Compound; Space group; Case; Functional; Remark; Result
monoclinic gallium oxide; -; phosphorus atom occupying an oxygen lattice site, three-coordinate oxygen site (two Ga_tet neighbors), defect charge -1, P relaxed off-center, electron–phonon scattering not included, 1 × 10²⁰ defects per cm³; PBEsol (partly with r2SCAN force constants) + T-matrix and Boltzmann transport; "the same calculation in r2SCAN missed its lab check on dopants that give free carriers; the longest shear waves are probably too slow"; mean phonon-defect scattering rate τ⁻¹ at 1 THz from the mass perturbation VM alone 0.0040 ns⁻¹
alpha-Al2O3; R-3c; W on Al's site, charge +3, no free-carrier scattering, 1e20 defects/cm³; HSE06 (partly with r2SCAN force constants) + T-matrix and Boltzmann transport; the same calculation in r2SCAN missed its lab check on dopants that give free carriers; "mean phonon-defect scattering rate τ⁻¹ at 2 THz from the mass perturbation VM alone 4.4 ns⁻¹; mean phonon-defect scattering rate τ⁻¹ at 3 THz from the mass perturbation VM alone 73 ns⁻¹; mean phonon-defect scattering rate τ⁻¹ at 4 THz from the mass perturbation VM alone 550 ns⁻¹; mean phonon-defect scattering rate τ⁻¹ at 6 THz from the mass perturbation VM alone 83 ns⁻¹; mean phonon-defect scattering rate τ⁻¹ at 8 THz from the mass perturbation VM alone 68 ns⁻¹; mean phonon-defect scattering rate τ⁻¹ at 12 THz from the mass perturbation VM alone 42 ns⁻¹"
zinc-blende aluminum phosphide; F-43m, no. 216; boron atom occupying an aluminum lattice site, defect conc. 1E20/cm³, charge 0; HSE06 (partly with r2SCAN force constants) + T-matrix and Boltzmann transport; the same calculation in r2SCAN missed its lab check; "mean phonon-defect scattering rate τ⁻¹ at 1 THz from the mass perturbation VM alone 0.012 ns⁻¹; mean phonon-defect scattering rate τ⁻¹ at 1.5 THz from the mass perturbation VM alone 0.063 ns⁻¹; mean phonon-defect scattering rate τ⁻¹ at 2 THz from the mass perturbation VM alone 0.22 ns⁻¹; mean phonon-defect scattering rate τ⁻¹ at 3 THz from the mass perturbation VM alone 1.5 ns⁻¹; mean phonon-defect scattering rate τ⁻¹ at 4 THz from the mass perturbation VM alone 7.8 ns⁻¹; mean phonon-defect scattering rate τ⁻¹ at 6 THz from the mass perturbation VM alone 35 ns⁻¹"
zinc-blende GeSi; F-43m; Ni on Si's site, ordered model, neutral, 1e20 defects/cm³; PBEsol (partly with r2SCAN force constants) + T-matrix and Boltzmann transport; "the same calculation in r2SCAN missed its lab check; rough, as its electronic state depends on the k-points; the real, disordered material conducts heat much less well; the force constants are rough; sensitive to a small gap between the defect's levels"; "mean phonon-defect scattering rate τ⁻¹ at 0.5 THz from the mass perturbation VM alone 0.0022 ns⁻¹; mean phonon-defect scattering rate τ⁻¹ at 1 THz from the mass perturbation VM alone 0.039 ns⁻¹; mean phonon-defect scattering rate τ⁻¹ at 1.5 THz from the mass perturbation VM alone 0.27 ns⁻¹; mean phonon-defect scattering rate τ⁻¹ at 2 THz from the mass perturbation VM alone 1.9 ns⁻¹; mean phonon-defect scattering rate τ⁻¹ at 3 THz from the mass perturbation VM alone 10 ns⁻¹; mean phonon-defect scattering rate τ⁻¹ at 4 THz from the mass perturbation VM alone 6.0 ns⁻¹"
ZB gallium arsenide; -; iron atom occupying a gallium lattice site, 1×10^20 uncharged defects per cm³, each with 5 unpaired electrons; PBEsol (partly with r2SCAN force constants) + T-matrix and Boltzmann transport; "the same calculation in r2SCAN missed its lab check; leaves out scattering by the defect's spin or reorientation; the change in the bonds probably reaches beyond the atoms calculated"; "mean phonon-defect scattering rate τ⁻¹ at 0.5 THz from the mass perturbation VM alone 0.00054 ns⁻¹; mean phonon-defect scattering rate τ⁻¹ at 1 THz from the mass perturbation VM alone 0.011 ns⁻¹; mean phonon-defect scattering rate τ⁻¹ at 1.5 THz from the mass perturbation VM alone 0.10 ns⁻¹; mean phonon-defect scattering rate τ⁻¹ at 2 THz from the mass perturbation VM alone 0.80 ns⁻¹; mean phonon-defect scattering rate τ⁻¹ at 3 THz from the mass perturbation VM alone 2.4 ns⁻¹; mean phonon-defect scattering rate τ⁻¹ at 4 THz from the mass perturbation VM alone 0.35 ns⁻¹"
w-aluminum nitride; -; bismuth atom occupying an aluminum lattice site, defect conc. 1E20/cm³, charge 0; r2SCAN + T-matrix and Boltzmann transport; this method missed its lab check; "mean phonon-defect scattering rate τ⁻¹ at 2 THz from the mass perturbation VM alone 11 ns⁻¹; mean phonon-defect scattering rate τ⁻¹ at 3 THz from the mass perturbation VM alone 260 ns⁻¹; mean phonon-defect scattering rate τ⁻¹ at 4 THz from the mass perturbation VM alone 450 ns⁻¹; mean phonon-defect scattering rate τ⁻¹ at 6 THz from the mass perturbation VM alone 81 ns⁻¹; mean phonon-defect scattering rate τ⁻¹ at 8 THz from the mass perturbation VM alone 56 ns⁻¹; mean phonon-defect scattering rate τ⁻¹ at 12 THz from the mass perturbation VM alone 77 ns⁻¹"
4H-silicon carbide; -; chromium atom occupying a silicon lattice site, polytype 4H, site Si(h), charge state 0, 2 unpaired e⁻, defect conc. 1E20/cm³; HSE06 (partly with r2SCAN force constants) + T-matrix and Boltzmann transport; "the same calculation in r2SCAN missed its lab check; leaves out scattering by the defect's spin or reorientation; from a small supercell, whose images affect the defect strongly"; "mean phonon-defect scattering rate τ⁻¹ at 2 THz from the mass perturbation VM alone 0.056 ns⁻¹; mean phonon-defect scattering rate τ⁻¹ at 3 THz from the mass perturbation VM alone 0.32 ns⁻¹; mean phonon-defect scattering rate τ⁻¹ at 4 THz from the mass perturbation VM alone 1.3 ns⁻¹; mean phonon-defect scattering rate τ⁻¹ at 6 THz from the mass perturbation VM alone 14 ns⁻¹; mean phonon-defect scattering rate τ⁻¹ at 8 THz from the mass perturbation VM alone 80 ns⁻¹; mean phonon-defect scattering rate τ⁻¹ at 12 THz from the mass perturbation VM alone 42 ns⁻¹"
c-indium oxide; -; strontium atom occupying an indium lattice site, In(S6) site, q = -1, without phonon-carrier scattering, n_def = 1e20 cm⁻³; PBEsol (partly with r2SCAN force constants) + T-matrix and Boltzmann transport; the same calculation in r2SCAN missed its lab check on dopants that give free carriers; "mean phonon-defect scattering rate τ⁻¹ at 0.5 THz from the mass perturbation VM alone 0.00095 ns⁻¹; mean phonon-defect scattering rate τ⁻¹ at 1 THz from the mass perturbation VM alone 0.015 ns⁻¹; mean phonon-defect scattering rate τ⁻¹ at 1.5 THz from the mass perturbation VM alone 0.082 ns⁻¹; mean phonon-defect scattering rate τ⁻¹ at 2 THz from the mass perturbation VM alone 0.31 ns⁻¹; mean phonon-defect scattering rate τ⁻¹ at 3 THz from the mass perturbation VM alone 4.3 ns⁻¹; mean phonon-defect scattering rate τ⁻¹ at 4 THz from the mass perturbation VM alone 6.1 ns⁻¹"
zinc-blende boron phosphide; -; carbon atom occupying a boron lattice site, neutral charge state, 1 unpaired electron, defect concentration 1 × 10²⁰ cm⁻³; PBEsol (partly with r2SCAN force constants) + T-matrix and Boltzmann transport; "the same calculation in r2SCAN missed its lab check; leaves out scattering by the defect's spin or reorientation; from a small supercell, whose images affect the defect strongly; sensitive to a small gap between the defect's levels"; "mean phonon-defect scattering rate τ⁻¹ at 1.5 THz from the mass perturbation VM alone 5.7e-05 ns⁻¹; mean phonon-defect scattering rate τ⁻¹ at 2 THz from the mass perturbation VM alone 0.00018 ns⁻¹; mean phonon-defect scattering rate τ⁻¹ at 3 THz from the mass perturbation VM alone 0.00098 ns⁻¹; mean phonon-defect scattering rate τ⁻¹ at 4 THz from the mass perturbation VM alone 0.0034 ns⁻¹; mean phonon-defect scattering rate τ⁻¹ at 6 THz from the mass perturbation VM alone 0.029 ns⁻¹; mean phonon-defect scattering rate τ⁻¹ at 8 THz from the mass perturbation VM alone 0.10 ns⁻¹"
cubic diamond (carbon); -; substitutional calcium impurity, defect charge -1, spin moment 1 μB, 1×10²⁰ defects per cm³, phonon-electron scattering not included; r2SCAN + T-matrix and Boltzmann transport; "this method missed its lab check on dopants that give free carriers; leaves out scattering by the defect's spin or reorientation"; "mean phonon-defect scattering rate τ⁻¹ at 4 THz from the mass perturbation VM alone 0.27 ns⁻¹; mean phonon-defect scattering rate τ⁻¹ at 6 THz from the mass perturbation VM alone 1.7 ns⁻¹; mean phonon-defect scattering rate τ⁻¹ at 8 THz from the mass perturbation VM alone 8.1 ns⁻¹; mean phonon-defect scattering rate τ⁻¹ at 12 THz from the mass perturbation VM alone 160 ns⁻¹; mean phonon-defect scattering rate τ⁻¹ at 16 THz from the mass perturbation VM alone 130 ns⁻¹; mean phonon-defect scattering rate τ⁻¹ at 24 THz from the mass perturbation VM alone 70 ns⁻¹"
zinc-blende GaP; F-43m; Mg on Ga's site, charge -1, no free-carrier scattering, 1e20 defects/cm³; HSE06 (partly with r2SCAN force constants) + T-matrix and Boltzmann transport; the same calculation in r2SCAN missed its lab check on dopants that give free carriers; "mean phonon-defect scattering rate τ⁻¹ at 0.5 THz from the mass perturbation VM alone 0.0037 ns⁻¹; mean phonon-defect scattering rate τ⁻¹ at 1 THz from the mass perturbation VM alone 0.062 ns⁻¹; mean phonon-defect scattering rate τ⁻¹ at 1.5 THz from the mass perturbation VM alone 0.34 ns⁻¹; mean phonon-defect scattering rate τ⁻¹ at 2 THz from the mass perturbation VM alone 1.3 ns⁻¹; mean phonon-defect scattering rate τ⁻¹ at 3 THz from the mass perturbation VM alone 12 ns⁻¹"
indium gallium zinc oxide; R3m, no. 160; tin atom occupying an indium lattice site, ordered cell, defect charge +1, defect density 1e20 cm⁻³, scattering by free carriers not included; r2SCAN + T-matrix and Boltzmann transport; "this method missed its lab check on dopants that give free carriers; the real, disordered material conducts heat much less well"; "mean phonon-defect scattering rate τ⁻¹ at 0.5 THz from the mass perturbation VM alone 1.8e-05 ns⁻¹; mean phonon-defect scattering rate τ⁻¹ at 1 THz from the mass perturbation VM alone 0.00028 ns⁻¹; mean phonon-defect scattering rate τ⁻¹ at 1.5 THz from the mass perturbation VM alone 0.0017 ns⁻¹; mean phonon-defect scattering rate τ⁻¹ at 2 THz from the mass perturbation VM alone 0.0057 ns⁻¹; mean phonon-defect scattering rate τ⁻¹ at 3 THz from the mass perturbation VM alone 0.47 ns⁻¹; mean phonon-defect scattering rate τ⁻¹ at 4 THz from the mass perturbation VM alone 0.14 ns⁻¹"
diamond-cubic germanium; -; substitutional nitrogen impurity, defect charge -1, concentration 1e20 cm⁻³, carrier-phonon scattering not included; r2SCAN + T-matrix and Boltzmann transport; "this method missed its lab check on dopants that give free carriers; sensitive to a small gap between the defect's levels"; "mean phonon-defect scattering rate τ⁻¹ at 0.5 THz from the mass perturbation VM alone 0.0069 ns⁻¹; mean phonon-defect scattering rate τ⁻¹ at 1 THz from the mass perturbation VM alone 0.11 ns⁻¹; mean phonon-defect scattering rate τ⁻¹ at 1.5 THz from the mass perturbation VM alone 0.64 ns⁻¹; mean phonon-defect scattering rate τ⁻¹ at 2 THz from the mass perturbation VM alone 3.8 ns⁻¹; mean phonon-defect scattering rate τ⁻¹ at 3 THz from the mass perturbation VM alone 25 ns⁻¹; mean phonon-defect scattering rate τ⁻¹ at 4 THz from the mass perturbation VM alone 35 ns⁻¹"
wurtzite ZnO; P63mc; C on Zn's site, charge +2, C relaxed off the site, no free-carrier scattering, 1e20 defects/cm³; HSE06 (partly with r2SCAN force constants) + T-matrix and Boltzmann transport; "the same calculation in r2SCAN missed its lab check on dopants that give free carriers; rough, as an atom is too loosely held to be harmonic"; "mean phonon-defect scattering rate τ⁻¹ at 1.5 THz from the mass perturbation VM alone 0.45 ns⁻¹; mean phonon-defect scattering rate τ⁻¹ at 2 THz from the mass perturbation VM alone 1.3 ns⁻¹; mean phonon-defect scattering rate τ⁻¹ at 3 THz from the mass perturbation VM alone 8.2 ns⁻¹; mean phonon-defect scattering rate τ⁻¹ at 4 THz from the mass perturbation VM alone 27 ns⁻¹"
periclase (magnesium oxide); -; gold atom occupying a magnesium lattice site, defect charge -1, concentration 1e20 cm⁻³, carrier-phonon scattering not included; PBEsol (partly with r2SCAN force constants) + T-matrix and Boltzmann transport; the same calculation in r2SCAN missed its lab check on dopants that give free carriers; "mean phonon-defect scattering rate τ⁻¹ at 2 THz from the mass perturbation VM alone 14 ns⁻¹; mean phonon-defect scattering rate τ⁻¹ at 3 THz from the mass perturbation VM alone 620 ns⁻¹; mean phonon-defect scattering rate τ⁻¹ at 4 THz from the mass perturbation VM alone 150 ns⁻¹; mean phonon-defect scattering rate τ⁻¹ at 6 THz from the mass perturbation VM alone 44 ns⁻¹; mean phonon-defect scattering rate τ⁻¹ at 8 THz from the mass perturbation VM alone 25 ns⁻¹; mean phonon-defect scattering rate τ⁻¹ at 12 THz from the mass perturbation VM alone 20 ns⁻¹"
diamond cubic silicon; Fd-3m, no. 227; substitutional tantalum impurity, 1 × 10^20 defects per cm^3, each with charge -1 and 2 unpaired electrons, no phonon scattering by free carriers; HSE06 (partly with r2SCAN force constants) + T-matrix and Boltzmann transport; "the same calculation in r2SCAN missed its lab check on dopants that give free carriers; leaves out scattering by the defect's spin or reorientation; from a small supercell, whose images affect the defect strongly"; "mean phonon-defect scattering rate τ⁻¹ at 1 THz from the mass perturbation VM alone 1.0 ns⁻¹; mean phonon-defect scattering rate τ⁻¹ at 1.5 THz from the mass perturbation VM alone 8.8 ns⁻¹; mean phonon-defect scattering rate τ⁻¹ at 2 THz from the mass perturbation VM alone 86 ns⁻¹; mean phonon-defect scattering rate τ⁻¹ at 3 THz from the mass perturbation VM alone 180 ns⁻¹; mean phonon-defect scattering rate τ⁻¹ at 4 THz from the mass perturbation VM alone 78 ns⁻¹; mean phonon-defect scattering rate τ⁻¹ at 6 THz from the mass perturbation VM alone 72 ns⁻¹"
hexagonal gallium nitride; -; scandium atom occupying a gallium lattice site, defect conc. 1E20/cm³, charge 0; r2SCAN + T-matrix and Boltzmann transport; this method missed its lab check; "mean phonon-defect scattering rate τ⁻¹ at 1 THz from the mass perturbation VM alone 0.0056 ns⁻¹; mean phonon-defect scattering rate τ⁻¹ at 1.5 THz from the mass perturbation VM alone 0.029 ns⁻¹; mean phonon-defect scattering rate τ⁻¹ at 2 THz from the mass perturbation VM alone 0.092 ns⁻¹; mean phonon-defect scattering rate τ⁻¹ at 3 THz from the mass perturbation VM alone 0.51 ns⁻¹; mean phonon-defect scattering rate τ⁻¹ at 4 THz from the mass perturbation VM alone 2.2 ns⁻¹; mean phonon-defect scattering rate τ⁻¹ at 6 THz from the mass perturbation VM alone 18 ns⁻¹"
zinc-blende boron arsenide; -; chlorine atom occupying an arsenic lattice site, 1×10^20 uncharged defects per cm³, each with 2 unpaired electrons; r2SCAN + T-matrix and Boltzmann transport; "this method missed its lab check; leaves out scattering by the defect's spin or reorientation"; "mean phonon-defect scattering rate τ⁻¹ at 1.5 THz from the mass perturbation VM alone 0.060 ns⁻¹; mean phonon-defect scattering rate τ⁻¹ at 2 THz from the mass perturbation VM alone 0.19 ns⁻¹; mean phonon-defect scattering rate τ⁻¹ at 3 THz from the mass perturbation VM alone 1.0 ns⁻¹; mean phonon-defect scattering rate τ⁻¹ at 4 THz from the mass perturbation VM alone 3.9 ns⁻¹; mean phonon-defect scattering rate τ⁻¹ at 6 THz from the mass perturbation VM alone 29 ns⁻¹; mean phonon-defect scattering rate τ⁻¹ at 8 THz from the mass perturbation VM alone 46 ns⁻¹"
cubic indium phosphide; F-43m, no. 216; oxygen atom occupying a phosphorus lattice site, neutral charge state, 1 unpaired electron, defect concentration 1 × 10²⁰ cm⁻³; HSE06 (partly with r2SCAN force constants) + T-matrix and Boltzmann transport; "the same calculation in r2SCAN missed its lab check; leaves out scattering by the defect's spin or reorientation"; "mean phonon-defect scattering rate τ⁻¹ at 0.5 THz from the mass perturbation VM alone 0.00076 ns⁻¹; mean phonon-defect scattering rate τ⁻¹ at 1 THz from the mass perturbation VM alone 0.014 ns⁻¹; mean phonon-defect scattering rate τ⁻¹ at 1.5 THz from the mass perturbation VM alone 0.11 ns⁻¹; mean phonon-defect scattering rate τ⁻¹ at 2 THz from the mass perturbation VM alone 0.60 ns⁻¹; mean phonon-defect scattering rate τ⁻¹ at 3 THz from the mass perturbation VM alone 0.54 ns⁻¹"
B3 aluminum arsenide; -; ruthenium atom occupying an aluminum lattice site, defect charge +1, concentration 1e20 cm⁻³, carrier-phonon scattering not included; HSE06 (partly with r2SCAN force constants) + T-matrix and Boltzmann transport; the same calculation in r2SCAN missed its lab check on dopants that give free carriers; "mean phonon-defect scattering rate τ⁻¹ at 0.5 THz from the mass perturbation VM alone 0.016 ns⁻¹; mean phonon-defect scattering rate τ⁻¹ at 1 THz from the mass perturbation VM alone 0.34 ns⁻¹; mean phonon-defect scattering rate τ⁻¹ at 1.5 THz from the mass perturbation VM alone 2.9 ns⁻¹; mean phonon-defect scattering rate τ⁻¹ at 2 THz from the mass perturbation VM alone 26 ns⁻¹; mean phonon-defect scattering rate τ⁻¹ at 3 THz from the mass perturbation VM alone 39 ns⁻¹; mean phonon-defect scattering rate τ⁻¹ at 4 THz from the mass perturbation VM alone 25 ns⁻¹"
rutile tin dioxide; P42/mnm, no. 136; tantalum atom occupying a tin lattice site, defect charge +1, concentration 1e20 cm⁻³, carrier-phonon scattering not included; r2SCAN + T-matrix and Boltzmann transport; this method missed its lab check on dopants that give free carriers; "mean phonon-defect scattering rate τ⁻¹ at 1.5 THz from the mass perturbation VM alone 0.28 ns⁻¹; mean phonon-defect scattering rate τ⁻¹ at 2 THz from the mass perturbation VM alone 1.3 ns⁻¹; mean phonon-defect scattering rate τ⁻¹ at 3 THz from the mass perturbation VM alone 18 ns⁻¹; mean phonon-defect scattering rate τ⁻¹ at 4 THz from the mass perturbation VM alone 17 ns⁻¹; mean phonon-defect scattering rate τ⁻¹ at 6 THz from the mass perturbation VM alone 13 ns⁻¹; mean phonon-defect scattering rate τ⁻¹ at 8 THz from the mass perturbation VM alone 11 ns⁻¹"